Calculated properties

## Y6PdCu5 [Cmmm], (010) surface, 14.6 Å film
HSE06 results
computed band-gap energy: 0.00 eV

## HfRh6Al5 [Cmmm]
SOGGA results
computed band-gap energy: 0.00 eV

## (100) CoGe2 surface [C2/m], 14.4 Å film
HSE06 results
computed band-gap energy: 0.00 eV
experimental value: bulk CoGe2 (phase not stated): band gap = 0 eV (metallic, no gap)

## ordered Sn0.6Ge0.4S0.4Se1.6 [Cm], 2D sheet, 2 layers
r2SCAN+rVV10 results
computed band-gap energy: 0.54 eV

## (110) ScPtAgZn surface [F-43m], 9.0 Å film
HSE06 results
computed band-gap energy: 0.00 eV

## bcc Mo
HSE06 results
computed band-gap energy: 0.00 eV
experimental value: band gap = 0 eV (a metal, no gap)

## ordered HfTaTe0.75Se0.25 [I4mm]
HSE06+D3(BJ) results
computed band-gap energy: 0.00 eV

## Ni3Cu2Al [P-3m1], (0001) surface, 12.3 Å film
BEEF-vdW results
computed band-gap energy: 0.00 eV

## SrInSn4 [Immm]
HSE06 results
computed band-gap energy: 0.00 eV

## NbSe2I2 [C2/m], sheet, 2 layers
r2SCAN+D3(BJ) results
computed band-gap energy: 1.26 eV

## Ge3SeTe2 [P3m1]
LDA results
computed band-gap energy: 0.47 eV

## RuSn2 [I4/mcm]
r2SCAN results
computed band-gap energy: 0.00 eV

## CrNi3Mo4B4 [Aem2]
HSE06 results
computed band-gap energy: 0.00 eV

## YGaI [P-3m1]
r2SCAN+D3(BJ) results
computed band-gap energy: 0.00 eV

## (010) Ga2Al2NP3 surface [Cm], 9.1 Å film
TASK results
computed band-gap energy: 1.77 eV

## CaFeO2Cl [C2/m]
HSE06 results
computed band-gap energy: 2.83 eV

## CuPdAu10 [C2/m]
PBEsol results
computed band-gap energy: 0.00 eV

## PdAsS [P213], (001) surface, 11.8 Å film
HSE06 results
computed band-gap energy: 0.25 eV

## BeTe [F-43m]
LC-ωPBE results
computed band-gap energy: 6.87 eV
experimental value: band gap = 2.8 eV (indirect)

## antifluorite Mg2Ge [Fm-3m]
r2SCAN0 results
computed band-gap energy: 1.26 eV
experimental value: band gap = 0.57 eV (CaF2 type, indirect, optical)

## ordered Cs0.625Na0.375Te [Cm]
GW (G0W0@PBEsol) results
remark: doubtful: the cells may differ in a second way, such as a distortion that only some of them made, so their differences needn't come from the stated change
computed band-gap energy: 1.80 eV

## Pt4CuSn [C2/m]
HSE03+SOC results
computed band-gap energy: 0.00 eV

## ZrCoPt2, slab cut parallel to the (100) plane, about 8 Å thick ({110} on the underlying tetragonal axes)
PBEsol+DMFT results
computed band-gap energy: 0.00 eV

## (11-20) RbAmO2F2 surface [R-3m], 8.5 Å film
HSE12s results
remark: doubtful
computed band-gap energy: 4.01 eV

## (010) Na3LiWO5 surface [P-1], 11.4 Å film
HSE06 results
computed band-gap energy: 4.25 eV

## La2CuCoGe4 [Pm]
PBEsol results
computed band-gap energy: 0.00 eV

## CsKCd2Sb2 [P-3m1], (11-20) surface, 9.6 Å film
HSE06 results
computed band-gap energy: 1.42 eV

## MgZrN2, (001) film, about 11 Å thick ({11-20} on the underlying hexagonal axes), with Ca for the outermost Mg
HSE06 results
computed band-gap energy: 2.13 eV

## Ba2SrPbO5 [P-42m]
HSE06 results
computed band-gap energy: 1.79 eV

## (100) Ba3Sr2Ca surface [Cmmm], 6.6 Å film
PBEsol results
computed band-gap energy: 0.00 eV

## (110) In3Te surface [P4/mmm], 13.9 Å film
HSE03 results
computed band-gap energy: 0.00 eV

## orthorhombic perovskite MgTiO3 [Pnma]
optPBE-vdW results
computed band-gap energy: 2.51 eV
experimental value: MgTiO3 (R-3): band gap = 3.7 eV (298 K)